{"formula": "Hg2Zn4S3Se3", "sg": "P3m1", "xc": "Stillinger-Weber (force field)", "Voigt–Reuss–Hill shear modulus [GPa]": 28.12, "isotropic Young's modulus in the Voigt–Reuss–Hill (VRH) scheme [GPa]": 74.78, "C11 [GPa]": 112.0, "C12 [GPa]": 54.19, "C13 [GPa]": 51.86, "C33 [GPa]": 119.5}
{"formula": "K2 Pt1 S2", "sg": "Cmc21, #36", "xc": "PET-OMat-S (machine-learned potential)", "Voigt–Reuss–Hill shear modulus [GPa]": 13.57, "isotropic Young's modulus in the Voigt–Reuss–Hill (VRH) scheme [GPa]": 35.90, "Voigt-Reuss-Hill Poisson ratio ν_VRH": 0.323, "polycrystalline longitudinal sound velocity [km s⁻¹]": 3.446, "aggregate shear-wave velocity VS [km s⁻¹]": 1.762, "Debye temperature (elastic) [K]": 199.3}
{"formula": "MgZnCdSe3", "sg": "P21", "xc": "PET-OMat-S (machine-learned potential)", "Voigt–Reuss–Hill shear modulus [GPa]": 18.57, "isotropic Young's modulus in the Voigt–Reuss–Hill (VRH) scheme [GPa]": 49.45, "highest Γ-point phonon frequency of the simulation cell [cm-1]": 269.4, "energy of mixing ΔE_mix (reference states: MgZn2Se3 and MgCd2Se3, both in space group Cmc21) [meV atom⁻¹]": 1.516, "Voigt-Reuss-Hill Poisson ratio ν_VRH": 0.331, "polycrystalline longitudinal sound velocity [km s⁻¹]": 4.021}
{"formula": "Al2 As6 B1 Ga1 In2", "sg": "Cm, #8", "xc": "DFT (PBEsol)", "Voigt–Reuss–Hill shear modulus [GPa]": 36.81, "isotropic Young's modulus in the Voigt–Reuss–Hill (VRH) scheme [GPa]": 93.96, "highest Γ-point phonon frequency of the simulation cell [cm-1]": 587.2, "energy of mixing ΔE_mix (reference states: GaAl4BAs6 and GaIn4BAs6, both in space group Cm) [meV atom⁻¹]": -5.074, "Voigt-Reuss-Hill Poisson ratio ν_VRH": 0.276, "Vickers hardness (empirical model) [GPa]": 5.559}